First-principles data

Formula	Space group	Theory	Shortest wavelength at which a waveguide's dispersion is anomalous [nm]
LiInS₂	R-3m, #166	MPB, on r2SCAN with the gap of HSE06	656